Q: What does r2SCAN+rVV10//rev-vdW-DF2 give for ring opening of adsorbed cyclo[C(C)CCC(C)CHCH] to CCCHCHC(C)CC* on Ru(10-15) (remark: the same calculation in rev-vdW-DF2 missed its lab check)?
A: The activation barrier from the adsorbed reactant is 1.28 eV.

Q: What does scalar-relativistic r2SCAN give for the isolated neutral Cl–Ni diatomic system (lowest-lying state found, taken as positive with the positive pole at Ni)?
A: The dipole moment (1.8 Å apart) is 3.33 D.

Task: estimate the r²SCAN result for O diffusion along the coincidence interface of Mo(110) with Ti-terminated TiN(111) (coincidence-site match of 14:13 surface cells, θ = 0.8°, TiN strain 0.2%, -2.7%) (remark: this method missed its lab check; an idealized interface).
Answer: activation energy including any defect formation (along [-111]) 1.74 eV and activation energy including any defect formation (along [1-12]) 1.74 eV

Task: estimate the transition-state theory on rev-vdW-DF2//r2SCAN+rVV10 result for the reaction Si2H6(g) → Si2H5* + H* (dissociative adsorption) at the two atoms of one dimer (bare Si and bare Si) on clean Si(001)-(2×1) (2.36 nm² slab cell) (remark: r2SCAN+rVV10 missed its lab check on barriers).
Answer: log10 of the rate constant of crossing the barrier in s⁻¹ (from the adsorbed state, 800 °C) 10.5 and log10 of the rate constant of crossing the barrier in s⁻¹ (from the adsorbed state, 1000 °C) 10.7

Task: estimate the GGA-PBEsol result for the band of the antisymmetric Si-H stretch of SiH2 bonded to I and O (one mode per cell) at the reacting site before the step O-SiH2I* + H2O → O-SiH2(OH)* + HI (earlier: SiH2I2 binds at O-H and loses I as HI) on hydroxylated α-cristobalite SiO2(101) (single silanols, 4.9 OH/nm²) (lateral cell size 1.6 nm²) (remark: such values missed their lab check in r2SCAN+rVV10).
Answer: harmonic wavenumber 2203 cm-1

Task: estimate the HSE06 on r2SCAN+rVV10 geometries result for the tetragonal (P42/nmc) phase of Hf0.5Zr0.5O2 doped with Al on 6.25% of cation sites, with 1.56% of the O sites vacant for charge compensation (coherent with the (111) plane of the polar phase at +1% biaxial strain, in its own most stable orientation, one SQS supercell (Hf15Zr15Al2O63)) (remark: the same calculation in r2SCAN+rVV10 missed its lab check; the tetragonal cell is distorted, and is tetragonal only on average).
Answer: energy relative to the polar Pca21 film 18.6 meV per formula unit

Q: What does ωB97M(2)//PBE0-D3(BJ) give for the gas-phase reaction SiF3(OtBu) → SiF2(OtBu) + F?
A: The bond dissociation enthalpy at 298 K is 680.0 kJ/mol.

Task: estimate the PBE0-D3(BJ)//ωB97X-D3(BJ) result for e + SiCl(NCO) → NCO + SiCl+ + 2e (dissociative ionization, gas phase) (remark: not checked against measurements).
Answer: thermochemical threshold energy at 0 K 12.11 eV

Q: What does ωB97M(2)//PBE0-D3(BJ) give for the gas-phase reaction GaCl2(NHEt) → GaHCl2 + HN=CHMe (remark: not checked against measurements)?
A: The activation enthalpy at 298 K (one step) is 164.4 kJ/mol.

Q: What does r²SCAN give for Os_{Si} in β-silicon nitride (total magnetization (μB): 2 for q = -4, 1 for q = -5, metastable minimum for q = -4) (remark: one charge is never the lowest (negative U); an unsure charge correction; this method missed its lab check)?
A: The transition level above valence band (-4/-5) is 3.52 eV and the transition level below conduction band (-4/-5) is 1.47 eV.

Task: estimate the LAK ΔSCF on r2SCAN geometries result for an In atom (with a share of the trapped electrons; neighbours O at 2.09, 2.10 and 2.15 Å; nearest metal In at 2.68 Å; 1.49 Å from the defect) at an O vacancy (charge 0; the missing O was bonded to 3 In and 1 Ga; nearest metals In at 1.5 Å, In at 2.1 Å, In at 2.4 Å, Ga at 2.8 Å and In at 3.7 Å) in amorphous phase of InGaZnO4 (270 K/ps quench) (remark: not checked against measurements; a learned potential made the glass).
Answer: core-level In 3d binding-energy shift (relative to its element's mean in the defect-free film) 0.21 eV

Q: What does r2SCAN + Boltzmann transport give for half-Heusler MgNiSb (remark: this method missed its lab check)?
A: The phonon-limited resistivity at 295 K is 8.57 μΩ cm, the phonon-limited resistivity at 373 K is 11.1 μΩ cm and the phonon-limited resistivity at 673 K is 20.2 μΩ cm.

Q: What does r2SCAN+rVV10 give for the tetragonal (P42/nmc) phase of HfO2 doped with Mg on 3.12% of cation sites, with 1.56% of the O sites vacant for charge compensation (coherent with the (001) plane of the polar phase at 0% biaxial strain, in its own most stable orientation, one SQS supercell (Hf31MgO63)) (remark: this method missed its lab check; the tetragonal cell is distorted, and is tetragonal only on average; the atoms moved further after the cell was relaxed, which leaves some stress)?
A: The mean static permittivity (at fixed strain) is 33.0, the static permittivity normal to the film (at fixed strain, with its fourfold axis in the film's plane) is 46.7, the lowest principal static permittivity (at fixed strain) is 19.4, the middle principal static permittivity (at fixed strain) is 32.7 and the highest principal static permittivity (at fixed strain) is 47.0.

Q: What does r²SCAN give for S_Sb at the (111) CTB in gallium antimonide (GaSb) (space group No. 216) (rotation-type twin, total supercell charge +1) (remark: not checked against measurements)?
A: The segregation energy (on the site nearest the fault plane, negative if bound, from the side of the polar fault on which the guest's energy is lower) is -0.010 eV.

Task: estimate the rev-vdW-DF2 result for the reaction IrO(acac)* → Ir(acac)* + O* on Ir(211) (acac: acetylacetonate) (remark: this method puts whole depositions too far uphill).
Answer: reaction energy (each species adsorbed separately) -0.40 eV

Task: estimate the GGA-PBEsol result for CrB-type GeY (DFT-r2SCAN optimised structure, c0 < a0 < b0).
Answer: ballistic conductance per area (across the (111) plane) 0.502 ×10¹⁵ S/m²

Q: What does scalar-relativistic r2SCAN give for the isolated neutral Ni–Hf diatomic system (in the lowest electronic state located)?
A: The highest occupied orbital energy (0.3 Å apart) is -4.53 eV, the highest occupied orbital energy (0.35 Å apart) is -6.15 eV, the highest occupied orbital energy (0.4 Å apart) is -6.39 eV, the highest occupied orbital energy (0.45 Å apart) is -5.73 eV, the highest occupied orbital energy (0.5 Å apart) is -4.96 eV and the highest occupied orbital energy (0.6 Å apart) is -4.12 eV.

Task: estimate the ωB97M-V/SMD//B3LYP-D4 with no outer waters result for aqueous [Mn(OH)2(H2O)4]⁺ (octahedral, quintet).
Answer: intrinsic atomic orbital charge on Mn 1.69 e, mean intrinsic atomic orbital charge per hydroxide ligand -0.58 e, mean intrinsic atomic orbital charge per water ligand 0.12 e, intrinsic atomic orbital charge on the most positive H 0.437 e and spin population on Mn 3.85

Task: estimate the PBE0-D3(BJ)/SMD//B3LYP-D4 with no outer waters result for the aqueous conversion of [GaF2(OH)(H2O)3] (octahedral, singlet) to [GaF2(OH)(H2O)] (tetrahedral, singlet) (balanced by liquid water) (remark: not checked against measurements).
Answer: standard Gibbs energy change at 25 °C -13.0 kJ/mol

Q: What does transition-state theory on r2SCAN+rVV10 give for the reaction [C5H4N]* + Ru(tmm)(CO)3 → [C5H4N]Ru(tmm)(CO)2* + CO (Ru(tmm)(CO)3 = tricarbonyl(trimethylenemethane)ruthenium) at a full inhibitor layer of pyridine (bound by pyridine → C5H4N* + H*; 3.8 per nm²) on bare C54-TiSi2(001) slab (1.57 nm² periodic slab, gas held at 10 Pa) (remark: not checked against measurements; from a constrained structure, not a true saddle; the slab has a lower form; with estimated vibrations)?
A: The log10 of the prefactor of the reaction from the adsorbed state in s⁻¹ (250 °C) is 11.4 and the log10 of the rate constant of the reaction from the adsorbed state in s⁻¹ (250 °C) is -29.4.

Q: What does r2SCAN+rVV10 give for layered hexagonal (held flat) ZnO with Mg on 66.7% of the cation sites (clamped to the wurtzite phase's (0001) plane at +2% biaxial strain, one quasi-random Mg32Zn16O48 cell) (remark: not checked against measurements)?
A: The lattice constant a is 3.322 Å and the lattice constant c is 4.403 Å.

Task: estimate the detailed balance with unit sticking on RPBE//rev-vdW-DF2 result for BH3 on Mo(321) (remark: the same calculation in rev-vdW-DF2 missed its lab check on binding energies).
Answer: log10 of the desorption rate constant in s⁻¹ (200 °C) -7.9, log10 of the desorption rate constant in s⁻¹ (300 °C) -3.7 and log10 of the desorption rate constant in s⁻¹ (400 °C) -0.7

Task: estimate the harmonic transition-state theory on r2SCAN+rVV10//rev-vdW-DF2 result for the dissociation of adsorbed CH3C(CH2)NH2 into adsorbed CH3C(CH2)NH and H on Cu(111) (remark: the same calculation in rev-vdW-DF2 missed its lab check on barriers).
Answer: log10 of the forward rate constant in s⁻¹ (200 °C) 2.0, log10 of the forward rate constant in s⁻¹ (300 °C) 3.9, log10 of the forward rate constant in s⁻¹ (400 °C) 5.2, log10 of the backward rate constant in s⁻¹ (300 °C, per site at unit coverages) 3.8 and log10 of the reaction probability per collision from the gas (300 °C) -3.7

Task: estimate the HSE06 on r2SCAN geometries result for an O atom (bonded to 3 Ga; 3.87 Å from the defect) at interstitial H (charge +1; as a hydroxyl; nearest metals Ga at 2.4 Å, Ga at 2.7 Å, In at 2.7 Å, Zn at 2.8 Å and Ga at 2.9 Å) in amorphous In-Ga-Zn-O (In:Ga:Zn = 2:3:1) (remark: such values missed their lab check; a learned potential made the glass).
Answer: quadrupole coupling C_Q of ¹⁷O 5.21 MHz